DFT results

r2SCAN predicts that cesium on the potassium site in K2LiNiF6 (Fm-3m) (substitution level 1/6) (remark: doubtful: the cell isn't fully relaxed) has an energy of substitution of 0.42 eV. r2SCAN predicts that a (001)-oriented SrGa2Al surface (Pnma) (5.7 Å slab) has a surface energy of 0.83 J/m^2. PBEsol predicts that a (010)-oriented ordered In0.5Sc0.5N surface (Pmc21) (6.1 Å slab) has an E_vac − E_CBM of 4.09 eV. PET-MAD-S 1.6 (machine-learned potential) gives arsenic on the nitrogen site (site 4 of 8) in Y3Sc5N8 (Cm) (substitution level 1/16) an energy of substitution of 3.72 eV. PBEsol predicts that a neutral tantalum monovacancy in Ta4AlSi (P4/mcc) (pure-element reservoirs, 24-atom supercell) has a defect formation enthalpy ΔH_f of 3.30 eV. PBEsol predicts that PtFe5 (P-1) has a cell volume per atom of 12.0 Å³/atom. r2SCAN gives lanthanum on the yttrium site (8-fold site) in Y5Ge3 (P63/mcm) (substitution level 1/20) a density of states within about 0.4 eV of the Fermi energy of 0.534 states/eV per atom. LDA gives t-zirconia a calculated width of the largest electronic gap close to E_F of 3.940 eV and a calculated energy separation between the highest filled and lowest empty states of 3.940 eV. In the lab, ZrO2 (P42/nmc) shows a band gap of 5.8 eV (tetragonal). r²SCAN+D3(BJ) predicts that neutral antisite tungsten on the vanadium sublattice (5-fold site) in W2V2S5Te3 (Pm) (24-atom supercell) has a density of states within about 0.4 eV of the Fermi energy of 0.426 states/eV per atom. LDA gives a thin film exposing the (10-10) face of BaCu2Al (≈7-Å-thick layer, indices in the ordered crystal's lattice basis) a density of states within about 0.2 eV of the Fermi energy of 0.536 states/eV per atom. HISS+SOC gives an ultrathin sheet of Y2OBr2 (C2/m) (number of layers: 2) (remark: doubtful: this k-mesh is coarse for a metal) an E_vac − E_CBM of 4.03 eV. r²SCAN+SOC gives Ge substituting for Al in BaCuZnAl (R3m) (1 in 8) (remark: doubtful: it includes the strain energy of another functional's geometry) an energy of substitution of -0.08 eV.